Computed values

Q: What does BEEF-vdW on rescaled rev-vdW-DF2 geometries give for a single tin solute atom on a substitutional site 4.5 Å below the (0001) surface of titanium (remark: the same calculation in rev-vdW-DF2 missed its lab check on pure metals; magnetic, but relaxed without spin)?
A: The impurity formation energy E_form for Sn in place of Ti, relative to the elemental solids α-Sn and Ti is -0.92 eV.

Task: estimate the PW6B95-D3(BJ)//ωB97X-D3(BJ) result for the gas-phase oxidative addition IrCp + H2O → IrHCp(OH) (remark: the same calculation in ωB97M-V missed its lab check on activation energies; strong spin-orbit coupling is left out).
Answer: Δ‡H at 298 K (triplet PES, referenced to separated reactants) -34.5 kJ/mol

Q: What does r2SCAN ΔSCF on r2SCAN+rVV10 geometries give for a surface Si atom (bonded to H, Si and 2 Ge; 0.5 Å below the adsorbate-free surface's top heavy atom) beside reacted AsH3 (split into AsH2 (on Si) and H (on Si)) on buckled-dimer Si0.5Ge0.5(100)p(2×2) surface without adsorbates (adsorbed at a surface density of 0.82 × 10¹⁴ per cm²) (remark: its lab check passed, but had no case like this; one random arrangement of the alloy; other products may be lower)?
A: The Si 2p3/2 core ionization energy (relative to the vacuum level of the surface with no adsorbate, calibrated using one experimental peak) is 104.34 eV, the Si 2p3/2 relative binding energy (substrate line set to zero) is 0.13 eV, the ΔBE_initial(Si 2p3/2) vs. substrate peak is -0.05 eV and the Si 2p3/2 core-level shift from the substrate line (final-state part only) is 0.18 eV.

Task: estimate the HSE06 result for Si on C's site next to Ti on Si's site in 4H-SiC (P63mc) (4H polytype, charge +1, spin 1/2, on the quasi-cubic site of C and the quasi-cubic site of Si, about C3v symmetry, nucleus: C with 4 Si at 1.97 to 2.00 Å and 1 Ti at 2.16 Å, 4.66 Å from the atom with the most spin).
Answer: ¹³C hyperfine tensor eigenvalue with the smallest absolute value -0.25 MHz, middle principal component of the carbon-13 HFC tensor (ordered by magnitude) -0.25 MHz, largest-magnitude principal value of the ¹³C hyperfine tensor 9.03 MHz and core-polarization correction to the ¹³C Fermi-contact hyperfine coupling -2.38 MHz

Q: What does B3LYP-D4/C-PCM give for the second transition state in the aqueous cleavage of the Si-Si bond of Si(OH)F-Si on an edge of a ten-atom cage cut from silicon and capped with H, as on a (100) face (a cluster model of silicon) by water (helped by H3PO4) (3 further explicit waters, etchant at 1 mol/L, associative path; at this point: Si-Si breaks)?
A: The Si–Si distance to the leaving group is 3.552 Å and the abs(ν_imag) is 49 cm⁻¹.

Task: estimate the HSE06//r2SCAN+rVV10 result for the removal of one surface atom as SnBr4(g) on initially bare rutile SnO2(110), after replacing 2.3 O per nm² by 2 Br each (1.29 nm² cell) (remark: not checked against measurements; an upper bound; sensitive to the slab's thickness).
Answer: E_rem, lowest value among the sites found, any ligands sourced from the surface 6.79 eV

Q: What does r2SCAN molecular dynamics give for the recoil ejection of H from the surface of H-terminated Si(110) (one H per surface Si) after addition of 4.8 HCl per nm² (outward normal impulse on the hydrogen atom, bound to 1 surface silicon atom and recessed 0.81 Å from the highest atom, 1.25 nm² simulation cell at 0 K) (remark: this method missed its lab check on differences between elements' cohesive energies)?
A: The minimum recoil energy for ejection is 4.19 eV and the recoil threshold energy normalised by the frozen-atom removal energy is 1.10.

Task: estimate the HSE06 ΔSCF on r2SCAN+rVV10 geometries result for an O atom (in C5H7O2; bonded to C; accepting 3 H bonds from O) of reacted acetylacetone (enol) (split into C5H7O2 (on Hf) and H (on O)) on hydroxylated m-HfO2(-111) surface with terminal OH, bridging OH and H2O coverages of 2.3, 2.3 and 2.3 nm⁻² (adsorbed at a surface density of 0.76 × 10¹⁴ per cm²) (remark: not checked against measurements; other products may be lower).
Answer: shift in oxygen 1s binding energy from that of oxygen bonded to carbon in acetylacetone vapor -1.03 eV

Task: estimate the r2SCAN result for a Ga atom (bonded to 4 O; 3.87 Å from the defect) at interstitial H (charge -1; as a hydroxyl; nearest metals Zn at 2.5 Å, Ga at 2.5 Å, Zn at 2.6 Å, Ga at 2.7 Å and Zn at 2.8 Å) in amorphous indium gallium zinc oxide with an atomic ratio of In:Ga:Zn = 1:1:2 (remark: not checked against measurements; a learned potential made the glass; metals trap two of the electrons, and in HSE06 such forms are almost never as stable as charge +1; includes a lasting rearrangement of the glass; without the cell's charged background, about 0.2 eV higher per unit of positive charge; with the core hole its sign may differ).
Answer: Ga 1s binding energy shift in the initial-state approximation, relative to the Ga mean in the pristine film -0.38 eV and Ga 1s binding energy shift in the initial-state approximation, relative to the same atom without the defect 0.09 eV

Task: estimate the r2SCAN result for Pt at the Ta position in LiNbO3-type lithium tantalate.
Answer: net atomic charge of Pt from Bader analysis, defect charge state +3 2.17 e, net atomic charge of Pt from Bader analysis, defect charge state +2 2.13 e, net atomic charge of Pt from Bader analysis, defect charge state +1 2.03 e, net atomic charge of Pt from Bader analysis, defect charge state 0 1.90 e, net atomic charge of Pt from Bader analysis, defect charge state -1 1.72 e and net atomic charge of Pt from Bader analysis, defect charge state -2 1.43 e

Q: What does r2SCAN give for a Zn atom (bonded to 4 O; 2.68 Å from the defect) at an O vacancy (charge 0; the missing O was bonded to 2 Ga and 1 Zn; nearest metals Ga at 1.6 Å, Ga at 1.7 Å, Zn at 2.7 Å, Ga at 3.4 Å and Zn at 3.5 Å) in amorphous indium gallium zinc oxide with an atomic ratio of In:Ga:Zn = 2:3:1 (remark: such values missed their lab check; a learned potential made the glass; the sign means little, as η is near 1)?
A: The ⁶⁷Zn quadrupolar coupling constant C_Q is 21.8 MHz and the electric-field-gradient (EFG) asymmetry η is 0.97.

Task: estimate the ωB97M-V/SMD//B3LYP-D4 result for the second transition state in the aqueous cleavage of the Si-N bond of SiF3-N(CH3)SiH3 (a cluster model of SiCN) by HF with H3O⁺ (3 further explicit waters, etchant at 1 mol/L, its parts already together, associative path; at this point: H transfer).
Answer: Wiberg bond order between the central Si and the leaving N 0.65, IAO charge on the central Si atom 2.02 e and q_IAO(leaving N) -0.96 e

Q: What does binary-encounter-Bethe (BEB) theory on G0W0 levels//ωB97X-D3(BJ) give for gaseous AsCl2(OEt) (name: dichloro(ethoxy)arsine) (remark: not checked against measurements)?
A: The electron ionization (EI) cross-section peak energy is 72 eV.

Q: What does DD-PBE0 on HSE06 geometries give for a complex of N at the O position and N at the O position in m-zirconium dioxide (charge +2, spin 1, on the O site with 3 Zr at a mean 2.09 Å and the O site with 3 Zr at a mean 2.09 Å, about C1 symmetry, nucleus: N with 1 N at 1.26 Å and 3 Zr at 2.29 to 2.38 Å, part of the defect, 1.26 Å from the atom with the most spin) (remark: the ground state is unsure)?
A: The isotropic hyperfine parameter A_iso of ¹⁴N is 8.21 MHz, the axial part b of the ¹⁴N hyperfine interaction (A∥ = a_iso + 2b) is -9.46 MHz, the ¹⁴N nuclear quadrupole coupling constant is -1.46 MHz and the local spin population from Voronoi analysis is 0.729 electrons.

Q: What does HSE06 give for a complex of Mg at the Ga position and Be at the Ga position in β-gallium(III) oxide (lowest-energy configuration for each charge state) (remark: the pair may not be bound; not checked against measurements)?
A: The E(−1/−2) - E_VBM is 1.62 eV, the pressure coefficient of the (-1/-2) charge transition level with respect to the valence band edge is 0 meV/GPa and the pressure coefficient of the (-1/-2) transition level relative to the conduction band, as depth below the CBM is 47 meV/GPa.

Q: What does DD-r2SCAN give for interstitial N in HfZrO4 (Pc) (net spin 1 μB at charge +4 and 0 μB at charge +3, in a metastable form at charge +3) (remark: one charge is never the lowest (negative U); an unsure charge correction; the host itself traps this carrier about as well)?
A: The E(+4/+3) - E_VBM is 0.96 eV and the E_CBM - E(+4/+3) is 5.37 eV.